TiMo2ReS8 (space group Pmm2) | PBE+D3(BJ) | atomic volume 17 A^3/atom
NaSr2O6Cl (space group Fm-3m) | MACE-MPA-0 (machine-learned potential) | elastic constant C11 48.82 GPa | elastic constant C12 62.58 GPa | elastic constant C44 30.20 GPa